Simulation summary

compound	symmetry	functional	remark	surface formation energy [J/m^2]
orthorhombic Fe5Li3Na2O10(100) surface	Pna2_1	r2SCAN+U+rVV10	-	1.41
wurtzite-stannite SnHgAg2S4(120) surface	-	r2SCAN+rVV10	perhaps lowered by a distortion	0.32
monoclinic Ca2Li3PN4(100) surface	P2_1/m	r²SCAN	-	1.15
monoclinic Li3B13N13(201) surface	Pm	r2SCAN+rVV10	-	0.37
cubic Y2Po2O7(110) surface	Fd-3m	r²SCAN	perhaps lowered by a distortion	0.68
orthorhombic V5B6(001) surface	Pmma	r²SCAN	-	3.90
triclinic Bi2Sr9Te6(011) surface	P-1	r2SCAN+rVV10	may be polar	0.79
orthorhombic V6Mg4Ca5O24(110) surface	Fddd	r²SCAN	-	1.08